Simulation summary

HSE predicts that a substitutional Re impurity (Re_Si) in diamond cubic silicon (charge 0, spin 1/2, about D2d symmetry, nucleus: Si with 4 Si at 2.35 to 2.37 Å, 3.86 Å from the atom with the most spin, mean of 4 alike) (remark: a mean over unlike nuclei or directions; the isotropic part lacks core polarization) has a ²⁹Si A-tensor principal component of least magnitude of -6.59 MHz, a ²⁹Si hyperfine parameter A_2 (principal values ordered by magnitude) of -6.62 MHz and a largest-magnitude principal component of A(²⁹Si) of -9.84 MHz.